When tetragonal PdPt6Ti (#123) (-2% biaxial strain in the (001) plane) is calculated with r2SCAN (remark: doubtful), the ΔE vs. the undeformed cell is 11.80 meV/atom.
When zinc-blende InSb (F-43m) (+3% biaxial strain in the (001) plane) is calculated with PET-OMAD-S+D3(BJ) (machine-learned potential), the ΔE vs. the undeformed cell is 9.526 meV/atom and the mean biaxial stress (tension positive) is 1.415 GPa.
We ran LDA on zincblende mercury telluride (+1% uniaxial strain along [111]) and found that its ΔE vs. the undeformed cell is 0.479 meV/atom and its uniaxial tensile stress (negative in compression) is 0.565 GPa.
We ran PBEsol on Ga2Al2P3Sb (R3m) (+2.25% shear strain between [0001] and [1-100]) and found that its ΔE vs. the undeformed cell is 1.218 meV/atom and its shear stress is 0.787 GPa.